First-principles data

## LiMgIn2 [P4/mmm]
r2SCAN meta-GGA results
density ρ: 5.05 g/cc
signed distance to the hull of all other phases (positive above): 20 meV atom⁻¹
cohesive energy: 2.26 eV/atom
electronic DOS g(EF): 0.31 per eV per atom

## orthorhombic HgRaTeS [Cmc2_1, no. 36]
vdW-DF-cx results
density ρ: 7.29 g/cc
signed distance to the hull of all other phases (positive above): 34 meV atom⁻¹

## rhombohedral NiCu3S8 [R-3, no. 148]
r2SCAN meta-GGA results
density ρ: 4.41 g/cc
signed distance to the hull of all other phases (positive above): 10 meV atom⁻¹
cohesive energy: 3.57 eV/atom
electronic DOS g(EF): 0.39 per eV per atom

## Y(CO3)(OH) [P212121]
r2SCAN meta-GGA results
density ρ: 3.87 g/cc
signed distance to the hull of all other phases (positive above): -6 meV atom⁻¹
cohesive energy: 5.97 eV/atom

## trigonal Sn2AsI2 [P-3m1, no. 164]
r2SCAN+rVV10 results
density ρ: 5.84 g/cc
signed distance to the hull of all other phases (positive above): 78 meV atom⁻¹
cohesive energy: 2.85 eV/atom
electronic DOS g(EF): 0.47 per eV per atom

## rhombohedral LaBN2 [R-3m, no. 166]
r2SCAN meta-GGA results
density ρ: 4.39 g/cc
cohesive energy: 6.40 eV/atom

## orthorhombic Li2KBr3 [Cmc2_1, no. 36]
r2SCAN meta-GGA results
density ρ: 2.65 g/cc
signed distance to the hull of all other phases (positive above): 26 meV atom⁻¹
cohesive energy: 3.13 eV/atom

## NaDyPbSn [P4mm]
r2SCAN meta-GGA results
density ρ: 7.72 g/cc
signed distance to the hull of all other phases (positive above): 103 meV atom⁻¹
electronic DOS g(EF): 0.33 per eV per atom

## orthorhombic Pd2Ta [Immm, no. 71]
r2SCAN meta-GGA results
density ρ: 14.03 g/cc
signed distance to the hull of all other phases (positive above): -11 meV atom⁻¹
cohesive energy: 5.84 eV/atom
electronic DOS g(EF): 0.57 per eV per atom

## hexagonal AlCaGe [P-6m2, no. 187]
r2SCAN+rVV10 results
density ρ: 3.42 g/cc
cohesive energy: 3.87 eV/atom
electronic DOS g(EF): 0.322 per eV per atom

## hexagonal WLiN2H3 [P-6m2, no. 187]
vdW-DF3-opt2 results
density ρ: 5.75 g/cc
signed distance to the hull of all other phases (positive above): 32 meV atom⁻¹

## hexagonal SnTi2 [P6_3/mmc, no. 194]
r2SCAN+rVV10 results
density ρ: 6.59 g/cc
signed distance to the hull of all other phases (positive above): 13 meV atom⁻¹
cohesive energy: 4.84 eV/atom
electronic DOS g(EF): 0.28 per eV per atom

## orthorhombic TaTiO4I [Pmm2, no. 25]
r2SCAN+rVV10 results
density ρ: 6.15 g/cc
signed distance to the hull of all other phases (positive above): 151 meV atom⁻¹
cohesive energy: 6.38 eV/atom

## rhombohedral ordered In0.5Al0.5O [R32, no. 155]
r2SCAN meta-GGA results
density ρ: 5.13 g/cc
signed distance to the hull of all other phases (positive above): 194 meV atom⁻¹
cohesive energy: 5.18 eV/atom

## Ca2WO5 [P21/c]
r2SCAN meta-GGA results
density ρ: 5.76 g/cc
signed distance to the hull of all other phases (positive above): 36 meV atom⁻¹
cohesive energy: 6.25 eV/atom

## tetragonal ordered Mg0.5Cd0.5Pt [P4/mmm, no. 123]
r2SCAN meta-GGA results
density ρ: 13.47 g/cc
signed distance to the hull of all other phases (positive above): 0 meV atom⁻¹
cohesive energy: 4.19 eV/atom
electronic DOS g(EF): 0.24 per eV per atom

## monoclinic RhLu4I5 [C2/m, no. 12]
r2SCAN+rVV10 results
density ρ: 7.43 g/cc
signed distance to the hull of all other phases (positive above): 27 meV atom⁻¹
cohesive energy: 4.36 eV/atom
electronic DOS g(EF): 0.17 per eV per atom

## tetragonal Mo2BaN4 [I422, no. 97]
r2SCAN meta-GGA results
density ρ: 4.82 g/cc
cohesive energy: 5.17 eV/atom
electronic DOS g(EF): 0.28 per eV per atom

## monoclinic Zr3Sc2S7 [C2/m, no. 12]
r2SCAN meta-GGA results
density ρ: 4.04 g/cc
signed distance to the hull of all other phases (positive above): 31 meV atom⁻¹
cohesive energy: 5.79 eV/atom
electronic DOS g(EF): 0.38 per eV per atom

## Ba2TiTaS6 [P-3m1]
r2SCAN+rVV10 results
density ρ: 5.02 g/cc
signed distance to the hull of all other phases (positive above): -28 meV atom⁻¹
cohesive energy: 5.52 eV/atom
electronic DOS g(EF): 0.10 per eV per atom

## monoclinic Ta2PdSe6 [C2/m, no. 12]
GGA-PBEsol results
density ρ: 7.93 g/cc
electronic DOS g(EF): 0.20 per eV per atom

## Li3BaC2 [C2/m]
GGA-PBEsol results
density ρ: 2.60 g/cc
electronic DOS g(EF): 0.28 per eV per atom

## triclinic NiPbF8 [P-1, no. 2]
r2SCAN+rVV10 results
density ρ: 5.77 g/cc
signed distance to the hull of all other phases (positive above): 3 meV atom⁻¹
cohesive energy: 3.37 eV/atom

## trigonal Cd2RaAs2 [P-3m1, no. 164]
r2SCAN+rVV10 results
density ρ: 7.05 g/cc
signed distance to the hull of all other phases (positive above): 10 meV atom⁻¹
cohesive energy: 2.82 eV/atom